Calculated properties

| Crystal | Space group | Case | Theory | Remark | Result | experiment |
|---|---|---|---|---|---|---|
| Hf₂N₂ClBr | - | two-dimensional (2D) nanosheet | PET-OMat-S (machine-learned potential) | - | mean in-plane Young's modulus of the sheet 129.1 N/m | - |
| Nb₃AsP₂ | C2, no. 5 | - | PBEsol | - | shear modulus (Hill average) 110.3 GPa; Young's modulus (Hill average) 278.1 GPa; Poisson's ratio (Hill average) 0.260; longitudinal speed of sound in a polycrystal 6.900 km/s; transverse speed of sound in a polycrystal 3.927 km/s; elastic Debye temperature 514.9 K | - |
| LaPtIn | P-62m | - | PBEsol | - | density of states within about 0.2 eV of the Fermi level 0.698 states/eV per atom | - |
| TaW₃Si₃Ge | Pmm2, no. 25 | - | PBEsol | - | volume 15.0 Å³/atom | - |
| tungsten digermanide (WGe₂) | I4/mmm, no. 139 | +1% (100) biaxial strain, out-of-plane dimension fixed | PBEsol | without LO-TO splitting | highest zone-center phonon 260 cm-1 | - |
| ordered Zr₀.₅Ti₀.₅H | Pmmm, no. 47 | (010) biaxial strain, ε = -2% | PBE | - | volume 11.3 Å³/atom | - |
| Hf2ZrSiO8 | I-4m2 | -1.5% biaxial strain in the (001) plane | PET-OMat-S (machine-learned potential) | - | energy relative to the unstrained cell 6.184 meV/atom; mean in-plane stress, positive in tension -5.458 GPa | - |
| Cd3Sb2 | Pn-3m | - | PET-OMAD-S (machine-learned potential) | - | formation energy 0.15 eV/atom | Cd3Sb2 (phase not stated): formation enthalpy -4 kcal/mol, or -0.035 eV/atom (298 K) |